At the LDA level, BaSrHfTiO6 (#25) (remark: doubtful: it includes the strain energy of another functional's geometry) shows a heat of formation of -3.61 eV atom⁻¹.